With RPBE, we obtain for Ta diffusion along the coincidence interface of Mo(001) with TiN(001) (matched at 8:9 surface cells, rotated by 45°, TiN strained by -0.7% and -0.7%) (remark: the same calculation in r2SCAN missed its lab check; an idealized interface) an activation energy including any defect formation (along [010]) of 2.58 eV and an activation energy including any defect formation (along [-100]) of 2.58 eV.

With PBEsol, we obtain for Pt diffusion in bulk Ru (remark: the same calculation in r2SCAN missed its lab check) an activation energy including any defect formation of 5.34 eV.

Calculations on zinc diffusion along the Σ11 (113)[1-10] symmetric tilt grain boundary in face-centered cubic copper with RPBE (remark: the same calculation in r2SCAN missed its lab check) yield an activation energy including any defect formation (along [1-10]) of 1.09 eV, an activation energy including any defect formation (along [33-2]) of 1.52 eV, an activation energy in the easiest direction minus the bulk's of -0.55 eV and an activation energy in the easiest direction minus the bulk's, plus the segregation energy of -0.62 eV.

With r2SCAN, we obtain for Bi migration along the Σ5 (210)[001] symmetric tilt grain boundary in fcc Ir (remark: this method missed its lab check) an activation energy including any defect formation (along [001]) of 3.09 eV, an activation energy including any defect formation (along [1-20]) of 3.48 eV, an activation energy in the easiest direction minus the bulk's of -0.40 eV and an activation energy in the easiest direction minus the bulk's, plus the segregation energy of -2.80 eV.

Calculations on B diffusion along the Σ3(112)[1-10] symmetric tilt GB in bcc W with r2SCAN (remark: this method missed its lab check) yield an activation energy including any defect formation (along [1-10]) of 2.52 eV, an activation energy including any defect formation (along [11-1]) of 2.85 eV, an activation energy in the easiest direction minus the bulk's of 0.83 eV and an activation energy in the easiest direction minus the bulk's, plus the segregation energy of -0.87 eV.

With PBEsol, we obtain for O diffusion along the coincidence interface of W(001) with TiN(001) (matched at 8:9 surface cells, rotated by 45°, TiN strained by -0.2% and -0.2%) (remark: the same calculation in r2SCAN missed its lab check; an idealized interface) an activation energy including any defect formation (along [010]) of 1.64 eV, an activation energy including any defect formation (along [-100]) of 1.64 eV, an activation energy in the easiest direction minus the bulk's of 1.44 eV and an activation energy in the easiest direction minus the bulk's, plus the segregation energy of -2.28 eV.

Calculations on intergranular silicon diffusion along the Σ3(111)[1-10] symmetrical tilt boundary in fcc rhodium with RPBE (remark: the same calculation in r2SCAN missed its lab check) yield an activation energy including any defect formation (along [1-10]) of 2.40 eV, an activation energy including any defect formation (along [11-2]) of 2.40 eV, an activation energy in the easiest direction minus the bulk's of -0.21 eV and an activation energy in the easiest direction minus the bulk's, plus the segregation energy of -0.27 eV.

Calculations on Ta diffusion along the coincidence interface of Ru(0001) with Si-terminated 3C-SiC(111) (coincidence-site match of 4:3 surface cells, θ = 30°, SiC strain 1.4%, 1.4%) with PBEsol (remark: the same calculation in r2SCAN missed its lab check; an idealized interface) yield an activation energy including any defect formation (along [2-1-10]) of 4.88 eV, an activation energy including any defect formation (along [01-10]) of 4.88 eV, an activation energy in the easiest direction minus the bulk's of -0.48 eV and an activation energy in the easiest direction minus the bulk's, plus the segregation energy of -1.43 eV.

Calculations on interfacial diffusion of H at the Ru(0001)/TiN(111) coincidence interface with N-terminated TiN (coincidence-site match of 16:13 surface cells, θ = 13.9°, TiN strain 0.3%, 0.3%) with r2SCAN (remark: this method missed its lab check; an idealized interface) yield an activation energy including any defect formation (along [2-1-10]) of 0.67 eV, an activation energy including any defect formation (along [01-10]) of 0.67 eV, an activation energy in the easiest direction minus the bulk's of 0.15 eV and an activation energy in the easiest direction minus the bulk's, plus the segregation energy of 0.19 eV.

Calculations on C diffusion along the coherent interface of Ir(111) with Ru(0001) (1:1 surface unit cells, twist angle 0°, in-plane strain in Ru of 0.5% and 0.5%) with r2SCAN (remark: this method missed its lab check; an idealized interface) yield an activation energy including any defect formation (along [-101]) of 1.29 eV, an activation energy including any defect formation (along [1-21]) of 1.29 eV, an activation energy in the easiest direction minus the bulk's of -0.26 eV and an activation energy in the easiest direction minus the bulk's, plus the segregation energy of -0.75 eV.

Calculations on Ru diffusion along the Σ5 (310)[001] symmetric tilt grain boundary in bcc Mo with r2SCAN (remark: this method missed its lab check) yield an activation energy including any defect formation (along [001]) of 2.43 eV, an activation energy including any defect formation (along [1-30]) of 2.43 eV, an activation energy in the easiest direction minus the bulk's of -1.50 eV and an activation energy in the easiest direction minus the bulk's, plus the segregation energy of -2.18 eV.

With r2SCAN, we obtain for H diffusion along the Σ3(112)[1-10] symmetric tilt GB in bcc Nb (remark: this method missed its lab check) an activation energy including any defect formation (along [1-10]) of 0.16 eV, an activation energy including any defect formation (along [11-1]) of 0.18 eV, an activation energy in the easiest direction minus the bulk's of 0.01 eV and an activation energy in the easiest direction minus the bulk's, plus the segregation energy of 0.04 eV.